First-principles data

Y₃NTe₃ (space group P2₁/c)
functional: r2SCAN+rVV10
rigidity modulus: 24 GPa
Young's modulus of elasticity: 62 GPa

La₄HfTiNb₂O₆N₆ (space group P1)
functional: r2SCAN
rigidity modulus: 88 GPa
Young's modulus of elasticity: 225 GPa

Co₃AlO₆ (cobalt aluminum oxide) (space group R3)
functional: r2SCAN
rigidity modulus: 165 GPa
Young's modulus of elasticity: 412 GPa

Sr₂PtIn₂As₃ (strontium platinum indium arsenide) (space group P6̄m2)
functional: r2SCAN
rigidity modulus: 31 GPa
Young's modulus of elasticity: 80 GPa

LiCr(TeO3)2 (space group P3)
functional: r2SCAN+U
rigidity modulus: 29 GPa
Young's modulus of elasticity: 73 GPa

SrC₃I (space group P2₁/m)
functional: r2SCAN
rigidity modulus: 41 GPa
Young's modulus of elasticity: 97 GPa

intermetallic HfPt₃Cu₂Be₁₂ (space group Imm2)
functional: PBEsol
rigidity modulus: 128 GPa
Young's modulus of elasticity: 308 GPa

DyYO₂S (space group P3m1)
functional: r2SCAN
rigidity modulus: 72 GPa
Young's modulus of elasticity: 182 GPa

intermetallic Sc₄Tc₃Ni (space group Im3̄m)
functional: r2SCAN
rigidity modulus: 37 GPa
Young's modulus of elasticity: 103 GPa

Zr₂RuGe₂ (zirconium ruthenium germanide) (space group C2/m)
functional: r2SCAN
rigidity modulus: 80 GPa
Young's modulus of elasticity: 204 GPa

LiLa₂VO₆ (lithium lanthanum vanadium oxide) (space group P1̄)
functional: r2SCAN
rigidity modulus: 44 GPa
Young's modulus of elasticity: 116 GPa

Nb3TeBr3Cl4 (space group P3m1)
functional: r2SCAN+rVV10
rigidity modulus: 16 GPa
Young's modulus of elasticity: 39 GPa

Sc₂HfN₃ (scandium hafnium nitride) (space group Immm)
functional: r2SCAN
rigidity modulus: 184 GPa
Young's modulus of elasticity: 439 GPa

intermetallic Cu₄Zn₅Al (space group P4/m)
functional: r2SCAN
rigidity modulus: 43 GPa
Young's modulus of elasticity: 117 GPa

Cu₂CdP₈ (copper cadmium phosphide) (space group P1̄)
functional: r2SCAN+rVV10
rigidity modulus: 41 GPa
Young's modulus of elasticity: 106 GPa

BiCoTeO₆ (space group P3̄1c)
functional: r2SCAN+U
rigidity modulus: 76 GPa
Young's modulus of elasticity: 198 GPa

intermetallic Mo₃Bi₂ (space group I4/mmm)
functional: r2SCAN
rigidity modulus: 23 GPa
Young's modulus of elasticity: 61 GPa

Hf₅Si₃B (space group P6₃/mcm)
functional: PBEsol
rigidity modulus: 110 GPa
Young's modulus of elasticity: 269 GPa

intermetallic Ti₄V₃Co (space group Im3̄m)
functional: r2SCAN
rigidity modulus: 49 GPa
Young's modulus of elasticity: 128 GPa

CsRbHfO₃ (cesium rubidium hafnium oxide) (space group P2₁/m)
functional: r2SCAN
rigidity modulus: 21 GPa
Young's modulus of elasticity: 56 GPa

CuCd₂GaSe₄ (copper cadmium gallium selenide) (space group I4̄2m)
functional: r2SCAN
rigidity modulus: 21 GPa
Young's modulus of elasticity: 56 GPa

PaOs2 (space group Cmc21)
functional: r2SCAN
rigidity modulus: 56 GPa
Young's modulus of elasticity: 157 GPa

Sm₂IrO₆ (samarium iridium oxide) (space group I4₁/a)
functional: r2SCAN
rigidity modulus: 59 GPa
Young's modulus of elasticity: 153 GPa

MgBeSi (magnesium beryllium silicide) (space group P6₃/mmc)
functional: r2SCAN
rigidity modulus: 51 GPa
Young's modulus of elasticity: 125 GPa

K2Te2 (space group Pbam)
functional: r2SCAN+rVV10
rigidity modulus: 12 GPa
Young's modulus of elasticity: 29 GPa

Sr2PbTi4SnO12 (space group Pmm2)
functional: r2SCAN
rigidity modulus: 44 GPa
Young's modulus of elasticity: 109 GPa

K2Sn2O3 (space group C2/m)
functional: r2SCAN+rVV10
rigidity modulus: 21 GPa
Young's modulus of elasticity: 52 GPa

TiCoB₄ (titanium cobalt boride) (space group Pbam)
functional: r2SCAN
rigidity modulus: 170 GPa
Young's modulus of elasticity: 419 GPa

Sc2PS (space group R-3m)
functional: PBEsol
rigidity modulus: 70 GPa
Young's modulus of elasticity: 172 GPa

Sc₇ZrO₄ (scandium zirconium oxide) (space group R3m)
functional: PBEsol
rigidity modulus: 48 GPa
Young's modulus of elasticity: 127 GPa

Pb₃Lu₂O₆ (lead lutetium oxide) (space group R3̄c)
functional: r2SCAN
rigidity modulus: 23 GPa
Young's modulus of elasticity: 62 GPa

PdSnTe (palladium tin telluride) (space group P2₁3)
functional: r2SCAN+rVV10
rigidity modulus: 36 GPa
Young's modulus of elasticity: 95 GPa